Simulation summary

When perovskite BaTiO3 with 1 Zn for Ti and 1 O vacancy in 8 formula units (lowest arrangement found, stress-free, space group Cm, pseudocubic axes a ≤ b ≤ c) is calculated with DFT (LDA) (remark: not checked against measurements; the cell is polar, so this may be a frozen ferroelectric's response; includes local shifts around the defects), the ionic contribution to the polarization based on formal charges is 7.7 μC cm⁻².
When perovskite-phase BaTiO3 with 1 bismuth and 1 lithium co-substituted for barium in every 8 formula units (lowest-energy configuration found, zero stress, space group P4mm, pseudocubic axes with a ≤ b ≤ c) is calculated with DFT (LDA) (remark: not checked against measurements; the cell is polar, so this may be a frozen ferroelectric's response; includes local shifts around the defects), the ionic contribution to the polarization based on formal charges is 36.2 μC cm⁻².
When rutile-structured TiO2 with Ti-site co-substitution of 1 Y and 1 P per 16-f.u. supercell (most stable of the configurations tested, unstressed P1 structure, axes as in ideal rutile with a ≤ b) is calculated with r2SCAN+rVV10 (remark: not checked against measurements; the rutile cell can't hold a distortion that may lower it; the cell is polar, so this may be a frozen ferroelectric's response; undoped rutile TiO2 comes out much too soft; includes local shifts around the defects), the ionic contribution to the polarization based on formal charges is 10.6 μC cm⁻².
We ran r2SCAN+rVV10 on rutile TiO2 with 1 C for Ti in 16 formula units (stress-free, space group Cm, the ideal rutile cell's axes a ≤ b) (remark: not checked against measurements; the cell is polar, so this may be a frozen ferroelectric's response; undoped rutile TiO2 comes out much too soft; includes local shifts around the defects) and found that its ionic contribution to the polarization based on formal charges is 22.5 μC cm⁻².